Calculated properties

InZr [P4/mmm] by DFT (r2SCAN) => crystal density 7.80 g cm⁻³, formation energy ΔEcp relative to the most competing phases -34 meV atom⁻¹, cohesive energy per atom 4.48 eV per atom, density of states at the Fermi energy 0.58 per eV per atom
V3LaO9 [P2_1/m] by DFT (r2SCAN) => crystal density 4.19 g cm⁻³, formation energy ΔEcp relative to the most competing phases 15 meV atom⁻¹, cohesive energy per atom 6.18 eV per atom
InGeSe3 [P-31m] by rev-vdW-DF2 => crystal density 5.45 g cm⁻³, formation energy ΔEcp relative to the most competing phases -30 meV atom⁻¹
Pd5Co3 [P4/mmm] by DFT (r2SCAN) => crystal density 10.87 g cm⁻³, formation energy ΔEcp relative to the most competing phases 28 meV atom⁻¹, cohesive energy per atom 4.33 eV per atom, density of states at the Fermi energy 1.14 per eV per atom